At the rev-vdW-DF2 level, the reaction RhCl3* → RhCl2* + Cl* on Rh(111) precovered with 7.0 CH3 per nm² (1.01 nm² cell) (remark: the saddle has no imaginary mode on a rigid slab) shows a Rh-Cl distance in the transition state (breaking bond) of 3.04 Å, a net Bader charge on the adsorbate in the transition state of -0.77 e and a zero-point correction to the forward barrier of 0.00 eV.